Computed values

* Ta6VFe (I4/mmm): r²SCAN saturation magnetic polarisation Js 0.11 T, spin polarization at EF -19 %
* Li₅Mn₃(PO₄)₄ (Pm): r2SCAN+U saturation magnetic polarisation Js 0.56 T, spin polarization at EF 100 %